Calculated properties

Formula & Symmetry & Theory & Remark & Highest zone-center phonon [cm⁻¹] \\
\hline
InAlO3 & C2/m & SevenNet-0+D3(BJ) (machine-learned potential) & without LO-TO splitting & 764 \\
ZrNiGe2 & Pmn21 & SevenNet-0 (machine-learned potential) & without LO-TO splitting & 281 \\
WMoSe3Te & Pmc21 & PET-MAD-S 1.6+D3(BJ) (machine-learned potential) & without LO-TO splitting & 326 \\
InGaNSb & R3m & PET-OMat-S (machine-learned potential) & without LO-TO splitting & 506 \\